Calculated properties

Q: What does PBEsol give for Ti2MoRu3Si3 (space group Amm2)?
A: The atomic volume is 13.9 Å^3/atom.